DFT results

With DFT-LDA, we obtain for ScRbSe₂ (No. 166) a K0 of 48 GPa.
With PET-MAD-S 1.6 (machine-learned potential), we obtain for Cu₄Si (No. 65) a K0 of 125 GPa.
With GGA-PBEsol, we obtain for MoRuNi2 (I-4m2) a K0 of 279 GPa.
Calculations on Al₄Ti₂La (No. 139) with HSE yield a K0 of 93 GPa.
With PET-OMat-S (machine-learned potential), we obtain for PdTa (No. 123) a K0 of 202 GPa.
With r2SCAN+D3(BJ), we obtain for SnZrS₂Te₂ (No. 156) a K0 of 30 GPa.
Calculations on Mo₃Ti₂Ta (No. 123) with PET-MAD-S 1.6 (machine-learned potential) yield a K0 of 164 GPa.
With PET-MAD-S 1.6 (machine-learned potential), we obtain for CdRa₂SeO₆ (No. 225) a K0 of 110 GPa.